First-principles data

At the HSE06 level, calcium replacing hafnium (Ca_Hf) in m-HfO2 (net spin 1 μB at charge -1 and 0 μB at charge -2) (remark: one charge is never the lowest (negative U); from an extrapolated curve; such values missed their lab check) shows a Franck–Condon shift dFC in charge state -1, from the geometry of charge state -2 of 0.96 eV and a Huang–Rhys S of the final charge state -1 after a vertical transition at the geometry of charge state -2 of 28.

At the r²SCAN level, a native nitrogen interstitial (N_i) in β-Si3N4 (net spin 1 μB at charge -2 and 0 μB at charge -3, in a metastable form at charge -3) (remark: one charge is never the lowest (negative U); such values missed their lab check) shows a Franck–Condon shift dFC in charge state -2, from the geometry of charge state -3 of 1.42 eV and a Franck–Condon shift dFC in charge state -3, from the geometry of charge state -2 of 2.10 eV.